Calculated properties

Q: What does rev-vdW-DF2 give for NbMo$_3$Se$_6$Te$_2$ (P3m1) (-0.8% (0001) biaxial strain) (remark: doubtful: the average over energy may be far from the value at the Fermi level itself, and can even change the other way)?
A: The electronic DOS in a window of about ±0.4 eV centered on the Fermi energy is 0.296 states/eV per atom.